When Cs3KO4 in No. 6 is calculated with HSE06, the theoretical band gap is 3.13 eV.
When ThMn2Zn2 in I4/mmm is calculated with r²SCAN, the theoretical band gap is 0.00 eV.
When B8UY in No. 65 is calculated with PBE, the theoretical band gap is 0.00 eV.
When Ba2IrN2Rh in No. 164 is calculated with HSE06 with spin-orbit coupling, the theoretical band gap is 0.48 eV.
When AsHf2LiSe3 in No. 2 is calculated with HSE06, the theoretical band gap is 0.82 eV.
We ran PBE on LaRhZn2 in No. 63 and found that its theoretical band gap is 0.00 eV.
When BrEu3F4I in No. 107 is calculated with r2SCAN+rVV10, the theoretical band gap is 0.42 eV.
We ran DD-r2SCANH with spin-orbit coupling on tetragonal InSe2Tl in No. 140 and found that its theoretical band gap is 1.15 eV. Experimentally, it has a band gap of 1.1 eV.
We ran r2SCANh on CuFeO5P in No. 15 and found that its theoretical band gap is 2.69 eV.
When A-site-ordered perovskite Cu3LaO12V4 is calculated with r²SCAN, the theoretical band gap is 0.00 eV.
When AsGa3Te4Zn in No. 1 is calculated with HSE06, the theoretical band gap is 1.77 eV.
We ran PBE+D3 on I3OP in No. 62 and found that its theoretical band gap is 1.49 eV.